Computed values

HCHO(ads) → HCO(ads) + H(ads) on Ru(0001) with 0.6 nm⁻² of preadsorbed para-cymene, 1.59 nm² cell, cymene: p-cymene; harmonic transition-state theory on rev-vdW-DF2 (remark: this method missed its lab check on clean surfaces' barriers; any barrier to entering the layer is left out); log10 of the reaction probability per collision from the gas (300 °C, if the layer doesn't block it) 0.0